Computed values

LDA run on BaB2GeO6 (R-3) finished: me* = 1.24 mₑ
HSE06 run on InGa2AlSb4 (#82) finished: me* = 0.05 mₑ